Simulation summary

WN (tungsten mononitride) (space group Pm3̄m, No. 221), diffusion of interstitial chlorine, kick-out configuration with Cl in place of N at the energy minimum, taken at the highest saddle for 3D migration, with 3 N and 2 W around Cl; DFT (r2SCAN); smallest ħω of the three localized Cl modes in a rigid host lattice: 33 meV; second-lowest of the three local vibrational mode energies of Cl (host atoms fixed): 36 meV; ħω_max of the three Cl modes (fixed host): 44 meV